First-principles data

1. substitutional chlorine impurity (Cl_O) in amorphous In-Ga-Zn-O of composition In:Ga:Zn = 4:2:3, fourfold-coordinated O site, originally 1.82 Å from Ga, 1.97 and 2.02 Å from two Zn, 2.26 Å from In: r²SCAN (remark: a learned potential made the glass; not checked against measurements; one site in one model; in a larger cell the conduction band may take its electrons; includes a lasting rearrangement of the glass) transition level (+1/-1) below Ec -0.94 eV
2. a-In–Ga–Zn–O with cation ratio In:Ga:Zn = 1:3:2, O atom (bonded to 1 In and 3 Zn at 1.97 to 2.12 Å), sample 1, generated by quenching, no defect introduced: HSE06 on r2SCAN geometries (remark: such values missed their lab check; a learned potential made the glass) ¹⁷O C_Q 1.54 MHz
3. polar orthorhombic (Pca21) HfO2 with Ce on 6.25% of the cation sites, with the dopants filling adjacent cation planes in turn, normal to the polar phase's b axis, stress-free, Hf30Ce2O64 cell, uniform polarization reversal with the polar and spacer layers swapping roles: r2SCAN+rVV10 (remark: not checked against measurements; another path to the same state is lower) ferroelectric switching energy barrier 88.5 meV per formula unit
4. hydroxylated α-cristobalite SiO₂(101) with 4.9 single silanols per nm², reaction O-Si(nPr)Cl2* + H2O + H2O → O-Si(nPr)Cl(OH)* + HCl + H2O (co-reactant's ligand exchange; following O-H* + Si(nPr)Cl3 → O-Si(nPr)Cl2* + HCl; the grafted Si is bonded to one O of the surface), surface supercell of 1.63 nm²: RPBE//r2SCAN+rVV10 (remark: r2SCAN+rVV10 missed its lab check on barriers; a higher saddle may lie on the way; a lower path may exist) transition-state energy relative to the adsorbed state 0.96 eV, ΔETS with reactants at infinite separation as reference 0.49 eV, backward barrier from the adsorbed products 1.01 eV, max(Ej − Ei) over all states i and later states j of the reaction path, including the desorbed state 1.01 eV
5. wurtzite CoO(0001) with 5.7 bridging OH per nm² (a model of cobalt's native oxide), reaction O-H* + RuCp2 → O-Ru(C5H5)* + CpH (RuCp2 = bis(cyclopentadienyl)ruthenium), 1.40 nm² cell: rev-vdW-DF2//r2SCAN+rVV10 (remark: not checked against measurements; this method nearly closes the oxide's gap) E(adsorbed products) − E(separated reactants) 0.36 eV, overall energy change of reaction from isolated reactants to isolated products 1.26 eV, reaction energy from the separated reactants to the separated products, with the surface annealed 1.14 eV, reaction energy for desorption of the gaseous product 0.90 eV
6. the gas-phase dissociative electron attachment e⁻ + RuHF → RuH⁻ + F: r2SCAN-D4//ωB97X-D3(BJ) (remark: not checked against measurements; a ground state's spin is unsure) 0 K thermochemical limit for the reaction 3.83 eV
7. MgAg2Zn [Fm-3m], (110) top surface, current along [1-10], single crystal with fully diffuse surfaces: r2SCAN + a Boltzmann size-effect model (remark: not checked against measurements; its bulk resistivity comes from a calculation that missed its lab check) line resistivity at 295 K (5 nm CD, aspect ratio 1) 24.0 micro-ohm cm, line resistivity at 295 K (10 nm CD, aspect ratio 1) 14.2 micro-ohm cm, line resistivity at 295 K (20 nm CD, aspect ratio 1) 9.22 micro-ohm cm
8. TiO₂ in the rutile structure with Ti partially replaced by Al and Ta (1 and 1, respectively, in 8 formula units), lowest-energy ordering found, (110) film commensurate with its MoO₂ substrate, monoclinic Cm, ideal rutile axes chosen so that a ≤ b, single domain, mechanically clamped response at 0 K: LDA (remark: the same calculation in r2SCAN+rVV10 missed its lab check; for one orientation of the dopants; the cell is polar, so this may be a frozen ferroelectric's response; undoped rutile TiO2 comes out much too soft) mean static relative permittivity 60.0, out-of-plane ε(0) 70.3, εa(0) 55.0, static dielectric constant along b 55.0, static permittivity parallel to the c axis 70.1
9. bare anatase TiO2(101), ordered monolayer of the sulfonic acid C12H26O3S (R-SO3H → RSO3* + H*, R = dodecyl, H* on a surface anion): BEEF-vdW on rev-vdW-DF2 geometries (remark: not checked against measurements; a small difference, which magnifies errors) incremental reaction energy per added molecule (2.58 → 3.45 nm⁻², negative if exothermic) -1.8 eV, incremental reaction energy per added molecule (3.45 → 5.17 nm⁻², negative if exothermic) -0.8 eV
10. the gas-phase reaction BH2N(C(CH3)(NCH3))(CH3) → CH3NC(CH3)NCH2 + BH3: CCSD(T)//PBE0-D3(BJ) (remark: the same calculation in ωB97M-V missed its lab check on main-group barriers; the saddle lies below the separated products) ΔH‡ at 298 K for one step 139.9 kJ mol⁻¹
11. Y₂CoGa₈ [P4/mmm], after r2SCAN structural relaxation: PBEsol + Boltzmann transport with a constant mean free path (remark: the same calculation in r2SCAN missed its lab check; so anisotropic that a polycrystal's value can lie far from the mean) 1/(e·abs(mean RH)) at 295 K 2.12 ×10²² cm⁻³, Hall-effect mobility at 295 K per nm of carrier mean free path 2.06 cm² V⁻¹ s⁻¹
12. amorphous Al₂O₃ surface with an OH density of 7.2 nm⁻², inhibitor layer of acetic acid (bound by AcOH + OH* → C2H3O2* + H2O), supercell area of 1.11 nm²: rev-vdW-DF2//r2SCAN+rVV10 (remark: r2SCAN+rVV10 missed its lab check on layers' densities and losses; one patch of a glass that a learned potential made; the slab has a lower form) ΔE per molecule added, θ = 0 → 0.9 nm⁻² -0.65 eV, ΔE per molecule added, θ = 0.9 → 1.8 nm⁻² -0.70 eV, ΔE per molecule added, θ = 1.8 → 2.7 nm⁻² -0.81 eV, ΔE per molecule added, θ = 2.7 → 3.6 nm⁻² -0.17 eV, ΔE per molecule added, θ = 3.6 → 4.5 nm⁻² 0.51 eV
13. clean W(110), one impact of a neutral 25 eV Ar atom, incident along the normal, aimed at a point 0.1 Å from the middle of the widest gap between the top atoms, on a line that passes 1.57 Å from W at the top and 1.73 Å from W at the top, slab at 0 K, at the moment of the greatest force on the projectile: RPBE on r2SCAN geometries (remark: not checked against measurements; one trajectory, not a mean) potential energy referenced to the undisturbed surface and a distant projectile 16.25 eV
14. wurtzite zinc monoxide, zinc-site platinum (PtZn), charge +2, spin 1, about C3v symmetry, nucleus: Zn with 4 O at 1.92 to 2.07 Å, 3.04 Å from the atom with the most spin, mean of 3 alike: HSE (remark: the ground state is unsure) eQV_zz/h (⁶⁷Zn) 30.4 MHz, quadrupolar asymmetry parameter ηQ 0.30, integrated spin magnetization in the atom's Voronoi volume -0.001 electrons, spin-up minus spin-down s occupation in the atom's PAW sphere -0.001 electrons, spin-up minus spin-down p occupation in the atom's PAW sphere -0.002 electrons, Nd↑ − Nd↓ in the atom's PAW sphere 0.001 electrons
15. SiCl2 adsorbed on Co/Si-terminated CoSi2(110): detailed balance with unit sticking on rev-vdW-DF2 (remark: this method missed its lab check on binding energies) log10 of the thermal desorption rate constant k_des in s⁻¹ at 200 °C -5.4, log10 of the thermal desorption rate constant k_des in s⁻¹ at 300 °C -1.6, log10 of the thermal desorption rate constant k_des in s⁻¹ at 400 °C 1.0
16. adsorbed CH₃CH(CH₃)NCH₂ on Ni/Si-terminated NiSi(111): detailed balance with unit sticking on rev-vdW-DF2 (remark: this method missed its lab check on binding energies) log10 of the thermal desorption rate constant k_des in s⁻¹ at 200 °C -7.2, log10 of the thermal desorption rate constant k_des in s⁻¹ at 300 °C -2.7, log10 of the thermal desorption rate constant k_des in s⁻¹ at 400 °C 0.4
17. Si(100)-(2×1) surface with all dimers doubly occupied by Cl (one per dimer atom), one impact of a neutral 35 eV Ar atom, incident along the normal, aimed at a point 0.1 Å from the highest Si atom, on a line that passes 0.75 Å from Cl 1.9 Å above the top and 0.10 Å from Si at the top, slab at 0 K, depths below the host's highest atom, negative above it: r2SCAN molecular dynamics (remark: one trajectory, not a mean) distance of the incident particle from the nearest target atom 1 fs into the simulation 3.65 Å, distance of the incident particle from the nearest target atom 6 fs into the simulation 3.02 Å, distance of the incident particle from the nearest target atom 11 fs into the simulation 2.40 Å, distance of the incident particle from the nearest target atom 16.2 fs into the simulation 1.84 Å, distance of the incident particle from the nearest target atom 21.1 fs into the simulation 1.58 Å, distance of the incident particle from the nearest target atom 22.6 fs into the simulation 1.59 Å
18. an isolated pair of neutral Na and Tl atoms, lowest electronic state found, classical scattering by the repulsive part of the potential, by centre-of-mass energy: scalar-relativistic ωB97M-V (remark: not checked against measurements) transport cross-section σtr at E = 100 eV 3.94 Å², transport cross-section σtr at E = 300 eV 2.37 Å², transport cross-section σtr at E = 1000 eV 1.21 Å², transport cross-section σtr at E = 3000 eV 0.599 Å²
19. wurtzite BeO [P63mc], interstitial Zn: r²SCAN (remark: may be far off, from a poor partition) Bader charge of the Zn atom in charge state 0 0.18 e, Bader charge of the Zn atom in charge state -2 0.05 e, Bader charge of the Zn atom in charge state -3 -0.62 e, Bader charge of the Zn atom in charge state -4 -0.62 e
20. amorphous In-Ga-Zn oxide (In:Ga:Zn = 1:2:1), O atom (bonded to 1 In, 2 Ga and 1 Zn; 2.62 Å from the defect) at an O vacancy holding two H (charge +2; as one H on metal and a hydroxyl; the missing O was bonded to 2 In, 1 Ga and 1 Zn; nearest metals Zn at 2.0 Å, Ga at 2.1 Å, In at 2.5 Å, In at 2.9 Å and Ga at 3.2 Å): HSE06 on r2SCAN geometries (remark: such values missed their lab check; a learned potential made the glass) ¹⁷O C_Q 3.03 MHz
21. 4H-carborundum [P6₃mc], silicon-site scandium (ScSi), 1×10²⁰ cm⁻³ defects of charge -1 on quasi-cubic Si sites of the 4H lattice, at 300 K within the RTA, ignoring scattering by free carriers: HSE06 (partly with r2SCAN force constants) + T-matrix and Boltzmann transport (remark: the same calculation in r2SCAN missed its lab check on dopants that give free carriers; the defect's scattering is probably a little low; from a small supercell, whose images affect the defect strongly) vibrational frequency below which modes carry 50% of the phonon heat flux 2.7 THz, phonon mean free path ℓ at which the normalised accumulated κ is 50% 1500 nm
22. Ga-As bond-breaking step in wet etching of GaAs (modeled by the Ga(OH)₂(H₂O)-AsH₂ cluster) by liquid water, no further explicit waters, etchant at 1 mol/L, hydrolysis: DLPNO-CCSD(T)/CBS//B3LYP-D4 plus ωB97M-V/SMD solvation (remark: this method missed its lab check; includes the metal's uptake of water; the metal may hold too few waters) relative Gibbs energy of the pre-reactive complex (25 °C, separated reactants as zero) 10.8 kJ mol⁻¹, Gibbs energy of the first transition state relative to the separated reactants (2 H transfers, 25 °C) 107.4 kJ/mol, Gibbs free energy of the intermediate (bond intact, no new ligand other than water on the metal) relative to the separated reactants at 25 °C 31.4 kJ mol⁻¹, Gibbs energy ΔG of the post-reactive complex relative to the reactants at infinite separation (25 °C) 20.2 kJ mol⁻¹
23. P42/nmc Hf₀.₅Zr₀.₅O₂ containing 6.25 cation% Al, 6.25 cation% Gd and compensating vacancies on 3.12% of O sites, 0 GPa, Hf₁₄Zr₁₄Al₂Gd₂O₆₂ quasirandom supercell, single configuration: GGA-PBEsol (remark: not checked against measurements; the tetragonal cell is distorted, and is tetragonal only on average) pseudocubic short-axis length 5.088 Å, middle pseudocubic lattice parameter 5.093 Å, longest pseudocubic lattice parameter 5.144 Å
24. clean Ru(0001), C atom (bonded to 2 H, O and C) of intact adsorbed EtOH, θ = 0.99 nm⁻²: RPBE ΔSCF on r2SCAN+rVV10 geometries (remark: not checked against measurements) core-level C 1s binding-energy shift (relative to C bonded to 2 H, O and C in gaseous EtOH, after adding the adsorbate-free surface's work function) -1.13 eV